## orthorhombic Sn₄Pd (0 0 1) surface (space group #68), 9.8 Å thick layer
DFT (LDA) results
N(E) within ~0.2 eV of E_F: 0.616 states/eV per atom

## LuH₂, slab model of the (111) surface, thickness: approx. 14 Å
r²SCAN+D3(BJ) results
N(E) within ~0.2 eV of E_F: 0.148 states/eV per atom